Calculated properties

ωB97M-V//ωB97X-D3(BJ) run on dissociative electron attachment to gas-phase AlBr3 yielding Br⁻ and AlBr2 (remark: not checked against measurements) finished: thermochemical threshold energy at 0 K = 0.93 eV
transition-state theory on ωB97M-V//r²SCAN+rVV10 run on amorphous Si3N4 with 4.3 NH2 and 4.3 NH per 100 Å² of surface, reaction Ru(chd)(CO)3 → Ru(chd)(CO)2* + CO (Ru(chd)(CO)3 = tricarbonyl(1,3-cyclohexadiene)ruthenium) at a full inhibitor layer of acetic acid (bound by AcOH + NH2* → C2H3O2* + NH3; 4.3 per nm²), less one molecule per cell,, 1.16 nm² cell, gas at 10 Pa (remark: not checked against measurements; an unconfirmed saddle; its edge-sharing tetrahedra may be unusually reactive; one patch of a glass that a learned potential made; the slab has a lower form; with estimated vibrations) finished: log10 of the net rate per site in s⁻¹, ignoring competing reactions (150 °C) = -8.6, log10 of the net rate per site in s⁻¹, ignoring competing reactions (250 °C) = -7.0, log10 of the net rate per site in s⁻¹, ignoring competing reactions (350 °C) = -5.9